First-principles data

a-SiO2 slab with 4.1 surface OH per nm², (cyclopentadienyl)trimethoxohafnium adsorbed on a full inhibitor layer of bis(dimethylamino)dimethylsilane (bound by SiMe2(NMe2)2 + H* → SiC4H12N* + C2H7N; 2.1 per nm²), cell footprint 1.45 nm² by rev-vdW-DF2//r2SCAN+rVV10 (remark: not checked against measurements; one patch of a glass that a learned potential made; the slab has a lower form) => molecular adsorption energy (negative if bound) -0.61 eV